First-principles data

Formula, Space group, Case, Theory, Result, measured
TiNb2MoN4, P3m1, -, MS-B86bl, density of states within about 0.2 eV of the Fermi level 0.412 states/eV per atom, -
Sr2Cu2InSi, #99, constrained to the Sr2Ir2InSi lattice, PBEsol, "density of states within about 0.2 eV of the Fermi level 0.540 states/eV per atom; Drude plasma energy (mean over directions) 4.042 eV; Drude plasma energy (in the basal plane) 4.697 eV; Drude plasma energy (along c) 2.211 eV; resistivity times mean free path, ρλ (mean over directions) 15.99 10⁻¹⁶ Ω m²; resistivity times mean free path, ρλ (in the basal plane) 11.90 10⁻¹⁶ Ω m²", -
Ti4N3O, #65, constrained to the Zr4N3O lattice, HSE06, density of states within about 0.2 eV of the Fermi level 0.330 states/eV per atom, -
TiTaNb2, #47, constrained to the TiTaW2 lattice, PBEsol, "density of states within about 0.2 eV of the Fermi level 1.464 states/eV per atom; mean Fermi velocity 4.416 10⁵ m/s; Drude plasma energy (mean over directions) 7.973 eV; resistivity times mean free path, ρλ (mean over directions) 4.299 10⁻¹⁶ Ω m²", -
Na2AgAuTe2, #187, -, HSE06, density of states within about 0.2 eV of the Fermi level 0.020 states/eV per atom; shear modulus (Hill average) 11.29 GPa; Young's modulus (Hill average) 30.20 GPa; elastic constant C11 88.81 GPa; elastic constant C12 59.11 GPa; elastic constant C13 10.88 GPa, -
TaSnSe2, #187, -1.5% [1-100] uniaxial strain, rev-vdW-DF2, "density of states within about 0.2 eV of the Fermi level 0.431 states/eV per atom; mean Fermi velocity 5.086 10⁵ m/s; energy relative to the unstrained cell 1.911 meV/atom; uniaxial stress, positive in tension -1.755 GPa", -
MgCu, #123, constrained to the MgNi lattice, SCAN, density of states within about 0.2 eV of the Fermi level 0.261 states/eV per atom; mean Fermi velocity 12.19 10⁵ m/s, -
Ba4PO, #10, -, HSE03+SOC, density of states within about 0.2 eV of the Fermi level 0.743 states/eV per atom, -
Ir5Pt, #123, -, rSCAN, density of states within about 0.2 eV of the Fermi level 0.993 states/eV per atom, -
Al4RhNi, #97, -, r2SCAN, "density of states within about 0.2 eV of the Fermi level 0.392 states/eV per atom; Drude plasma energy (mean over directions) 6.786 eV; Drude plasma energy (in the basal plane) 7.552 eV; Drude plasma energy (along c) 4.909 eV; resistivity times mean free path, ρλ (mean over directions) 9.113 10⁻¹⁶ Ω m²; resistivity times mean free path, ρλ (in the basal plane) 7.465 10⁻¹⁶ Ω m²", -
Mn3Rh, #221, "+2.25% biaxial strain parallel to (001), zero out-of-plane strain", r2SCAN, density of states within about 0.2 eV of the Fermi level 1.207 states/eV per atom; mean Fermi velocity 2.894 10⁵ m/s; spin polarisation near the Fermi level 31.76 %; largest spin moment on one atom 3.040 μB, "unstrained Mn3Rh (cubic, Pm-3m): ordered moment 3.5 μB (for Mn, 4.2 K)"
CaZn2GaSi, #107, -, PBEsol+D3(BJ)+U, density of states within about 0.2 eV of the Fermi level 0.197 states/eV per atom, -